Computed values

MnSc3O7 [P21] by DFT-HSE06 -> calculated minimum direct band gap 1.78 eV
TiTaNbPd [F-43m] by DFT-r2SCAN -> intraband plasma frequency 3.43 eV, v_F,rms 3.94 ×10⁵ m/s, λ × ρ_0 17.4 ×10⁻¹⁶ Ω m²
TiTa5C6 [C2/m] by DFT-r2SCAN -> elastic tensor component C11 620 GPa, elastic tensor component C12 166 GPa, elastic tensor component C13 195 GPa, elastic tensor component C22 620 GPa, elastic tensor component C23 194 GPa, elastic tensor component C33 592 GPa
Sc5Co2Pt [I4/mcm] by DFT-r2SCAN -> electronic density of states at the Fermi level N(E_F) 0.74 per eV per atom
Mg2TaN3 [Cmc21] by DFT-r2SCAN -> average volume per atom 13.2 Å3/atom
TaCr4Ga [F-43m] by DFT-r2SCAN -> calculated band gap 0.00 eV
BaGa2TiO6 [C2/c] by DFT-r2SCAN -> modulus of the gallium nuclear quadrupole coupling e²Qq/h 33.3 MHz, highest-frequency Ga NQR line 18.8 MHz, V_zz(Ti) 1.70 ×10²¹ V/m², EFG asymmetry (Ti) 0.93, modulus of the titanium nuclear quadrupole coupling e²Qq/h 10.1 MHz, highest-frequency Ti NQR line 1.97 MHz
K2PdS8O26 [P-1] by DFT-r2SCAN -> non-SOC r2SCAN band gap 2.07 eV
Ti3VIn2 [P-3m1] by DFT-r2SCAN -> formation energy from the elements -0.17 eV atom⁻¹
Na2LiVCl6 [R3] by r2SCAN+U -> m_h (∥ ab) 5.2 mₑ, m_h* along c 19 mₑ
Sc5SnSi2 [I4/mcm] by DFT-r2SCAN -> mean Bader charge on scandium atoms 1.32 e, mean Bader charge on tin atoms -2.42 e, mean Bader charge on silicon atoms -2.10 e
Cs2Au3Tl [Pmma] by DFT-r2SCAN -> calculated band gap 0.00 eV
La2RhIn [Pnma] by DFT-r2SCAN -> density 7.22 g/cc
C10H11BrN3O3Re [P-1] by r2SCAN+rVV10 -> formation energy from the elements -0.30 eV atom⁻¹
MoGa [P4/nmm] by DFT-r2SCAN -> V_zz(Mo) -2.06 ×10²¹ V/m², EFG asymmetry (Mo) 0.00, modulus of the molybdenum nuclear quadrupole coupling e²Qq/h 1.09 MHz, highest-frequency Mo NQR line 0.328 MHz, V_zz(Ga) -8.19 ×10²¹ V/m², EFG asymmetry (Ga) 0.00
Rb2BaZn2O4 [C2/m] by DFT-r2SCAN -> effective mass of electrons 0.40 mₑ